Computed values

r2SCAN predicts that Mo2 O8 Sn1 W1 [P-1, no. 2] has a site magnetic moment (max.) of 0.55 μ_B, a magnetic polarization J of 0.00 T and an energy by which FM order is favored over the best competing order of -23 meV per magnetic atom.

r2SCAN+U predicts that Cu2ZnO3 [I-4m2] has a site magnetic moment (max.) of 0.64 μ_B, a magnetic polarization J of 0.00 T and an energy by which FM order is favored over the best competing order of -21 meV per magnetic atom.

r2SCAN+U predicts that Cr1 Cu3 Ho1 O12 Ti3 [P2/c, no. 13] (remark: 4f moments left out) has a site magnetic moment (max.) of 2.34 μ_B, a magnetic polarization J of 0.00 T and an energy by which FM order is favored over the best competing order of -52 meV per magnetic atom.

r2SCAN+U predicts that Hg2 Ni3 O8 Te1 [C2/m, no. 12] has a site magnetic moment (max.) of 1.69 μ_B, a magnetic polarization J of 0.00 T and an energy by which FM order is favored over the best competing order of -4 meV per magnetic atom.